DFT results

H interstitial in amorphous InGaZnO<sub>4</sub> (cooling rate 270 K/ps) / HSE06 (relaxed in HSE06) (remark: a learned potential made the glass; not checked against measurements; in r2SCAN it would probably ionise first at some sites) / standard deviation among sites of the lowest barrier to a single H jump between cations, q = -1: 0.34 eV